- isolated W atom adsorbed on Ir(111) covered by two pseudomorphic Rh overlayers: GGA-PBEsol (remark: not checked against measurements; the added element's arrangement is assumed) adatom migration barrier for hopping in the most favourable direction 0.530 eV
- Sb adatom on Mo(211): GGA-PBEsol (remark: the same calculation in r2SCAN+rVV10 missed its lab check on barriers) adatom migration barrier for hopping in the most favourable direction 0.493 eV, ΔE_hop, second easiest direction 1.607 eV, E_exch, barrier for swapping with a top-layer atom 1.665 eV
- isolated Mg adatom on H-terminated Ge(100)-(2×1) (one H per dimer atom): rev-vdW-DF2 (remark: the same calculation in r2SCAN+rVV10 missed its lab check on barriers) adatom migration barrier for hopping in the most favourable direction 0.131 eV, ΔE_hop, second easiest direction 0.190 eV
- a single Ti adatom on Cu(110) under 3% of biaxial compression: GGA-PBEsol (remark: not checked against measurements; the adatom is metastable, as it's lower once it enters or rearranges the surface) adatom migration barrier for hopping in the most favourable direction 0.080 eV, ΔE_hop, second easiest direction 1.743 eV, E_exch, barrier for swapping with a top-layer atom 0.080 eV
- single P atom adsorbed on the bare (-111) surface of monoclinic HfO2: HSE06//r²SCAN+rVV10 (remark: the same calculation in r2SCAN+rVV10 missed its lab check on barriers) adatom migration barrier for hopping in the most favourable direction 1.487 eV, ΔE_hop, second easiest direction 1.733 eV
- Pt adatom on Rh(110): GGA-PBEsol (remark: the same calculation in r2SCAN+rVV10 missed its lab check on barriers) adatom migration barrier for hopping in the most favourable direction 0.819 eV, ΔE_hop, second easiest direction 1.670 eV, E_exch, barrier for swapping with a top-layer atom 0.968 eV
- isolated silver adatom on the (111) surface of aluminum subjected to 3% tensile biaxial strain: GGA-PBEsol (remark: not checked against measurements) adatom migration barrier for hopping in the most favourable direction 0.047 eV, E_exch, barrier for swapping with a top-layer atom 0.409 eV
- a single Au adatom on bare rutile TiO2(110): HSE06//r²SCAN+rVV10 (remark: the same calculation in r2SCAN+rVV10 missed its lab check on barriers; depends on the slab's thickness) adatom migration barrier for hopping in the most favourable direction 0.212 eV
- Sb adatom on Ru(10-10): GGA-PBEsol (remark: the same calculation in r2SCAN+rVV10 missed its lab check on barriers) adatom migration barrier for hopping in the most favourable direction 0.380 eV, ΔE_hop, second easiest direction 1.214 eV
- Pd/RuAl(110) (single adatom, bare surface): r²SCAN+rVV10 (remark: this method missed its lab check on barriers; the program warned about an electronic state; the slab's magnetism may be an artefact) adatom migration barrier for hopping in the most favourable direction 0.503 eV
- isolated In adatom on the clean, W-terminated WC(0001) surface: r²SCAN+rVV10 (remark: this method missed its lab check on barriers) adatom migration barrier for hopping in the most favourable direction 0.075 eV
- Zr/GaN(10-10) (single adatom, bare surface): HSE06//r²SCAN+rVV10 (remark: the same calculation in r2SCAN+rVV10 missed its lab check on barriers; the adatom is metastable, as it's lower once it enters or rearranges the surface; assumes that the spin changes freely along the path) adatom migration barrier for hopping in the most favourable direction 1.284 eV, ΔE_hop, second easiest direction 3.584 eV
- single Sn atom adsorbed on monolayer 1T-ZrS2: rev-vdW-DF2 (remark: the same calculation in r2SCAN+rVV10 missed its lab check on barriers) adatom migration barrier for hopping in the most favourable direction 0.420 eV
- Au adatom on Hf(0001): r²SCAN+rVV10 (remark: this method missed its lab check on barriers; the program warned about an electronic state; the slab's magnetism may be an artefact) adatom migration barrier for hopping in the most favourable direction 0.235 eV
- isolated Mg adatom on H-covered Si(111) (H bound 1:1 to the top-layer Si atoms): rev-vdW-DF2 (remark: the same calculation in r2SCAN+rVV10 missed its lab check on barriers) adatom migration barrier for hopping in the most favourable direction 0.007 eV